antiparallel-oriented GaTe bilayer (GaSe-type), AbbA-BaaB, stacking listed bottom to top, anions in uppercase
functional: rev-vdW-DF2
remark: not checked against measurements
interlayer shear mode (SM) frequency for rigid layers: 11.7 cm^-1
ω_LBM (rigid layers): 21.7 cm^-1